rev-vdW-DF2 gives CH2NCHC(CH2)O adsorbed on Cu(111) a net Bader charge on the adsorbate of -0.87 e, a work function change on adsorption (one adsorbate per 0.9 nm²) of -0.45 eV and a highest harmonic wavenumber of the adsorbate of 3099 cm-1.
r²SCAN+rVV10 predicts that SiBr₄ adsorbed at the fluorinated (1̄11) face of monoclinic HfO₂, 18.3 F per square nanometre (intact molecule, surface coverage 0.76 nm^-2) (remark: the surface is metastable, as it has a lower form) has a net Bader charge on the adsorbate of 0.06 e and a vacuum level shift on adsorption of -0.18 eV.
rev-vdW-DF2 gives adsorbed O₂ on Ru(0001) with preadsorbed CH₂CHCHCH₂ at 2.0 per nm² (slab cell with a surface area of 1.02 nm²) (remark: an adsorbed state may be short-lived) a net Bader charge on the adsorbate of -0.89 e, a work function change on adsorption of 0.32 eV and a highest harmonic wavenumber of the adsorbate of 637 cm-1.
rev-vdW-DF2 gives adsorbed AlH on Mo(110) (remark: some starts fell apart, so it may be short-lived) a net Bader charge on the adsorbate of 0.11 e, a work function change on adsorption (one adsorbate per 1.12 nm²) of -0.22 eV and a highest harmonic wavenumber of the adsorbate of 1299 cm-1.
rev-vdW-DF2 gives CH₃N(CH₂)CH₂CHN(CH₃)CH₃/CoSi(100) with mixed Co/Si termination a net Bader charge on the adsorbate of -0.52 e, a work function change on adsorption (one adsorbate per 1.17 nm²) of -1.41 eV and a highest harmonic wavenumber of the adsorbate of 3063 cm-1.
rev-vdW-DF2 gives adsorbed CCCCC on Rh(211) a net Bader charge on the adsorbate of -1.15 e, a work function change on adsorption (one adsorbate per 1.07 nm²) of 0.11 eV and a highest harmonic wavenumber of the adsorbate of 1140 cm-1.
r²SCAN+rVV10 predicts that SiF₄(ads) on dehydrated amorphous SiO₂, 1.4 free OH per 100 Å², strained Si exposed (intact molecule, surface coverage 0.69 nm^-2) (remark: one small patch, and a learned potential made the glass; the surface is metastable, as it has a lower form; at best metastable, as a reacted form is lower in r2SCAN+rVV10) has a net Bader charge on the adsorbate of -0.03 e and a vacuum level shift on adsorption of -0.01 eV.
r²SCAN+rVV10 gives SiMe2(NMe2)2 adsorbed on a free monolayer of WSe2 (coverage 0.66 per nm², intact) a net Bader charge on the adsorbate of -0.01 e and a vacuum level shift on adsorption of -0.18 eV.
r²SCAN+rVV10 predicts that hexafluoroacetylacetone (enol) adsorbed on bare Ir(111) (intact molecule, surface coverage 0.98 nm^-2) has a net Bader charge on the adsorbate of -0.75 e and a work function change on adsorption of 0.03 eV.
r²SCAN+rVV10 predicts that Ti(NMe2)4 adsorbed on Si(100)-(2×1), with one NH2 and one H on each dimer, and every NH2 on the same side of the row (intact molecule, surface coverage 0.85 nm^-2) has a net Bader charge on the adsorbate of 0.01 e and a vacuum level shift on adsorption of -0.43 eV.
rev-vdW-DF2 predicts that SiF3 adsorbed on Mo/Si-terminated tetragonal MoSi2(110) has a net Bader charge on the adsorbate of -0.40 e, a work function change on adsorption (one adsorbate per 1.25 nm²) of 0.93 eV and a highest harmonic wavenumber of the adsorbate of 821 cm-1.
rev-vdW-DF2 gives CH₃C(C)CH/CoAl(110) with mixed Al/Co termination a net Bader charge on the adsorbate of -1.69 e, a work function change on adsorption (one adsorbate per 0.91 nm²) of -0.50 eV and a highest harmonic wavenumber of the adsorbate of 3016 cm-1.